Simulation summary

Q: What does GGA-PBEsol give for CdHgSe2Te2Zn2 (Pmm2) (superlattice with a 2 + 2 repeat)?
A: The average nearest-neighbor distance around Hg (CN = 4) is 2.725 Å.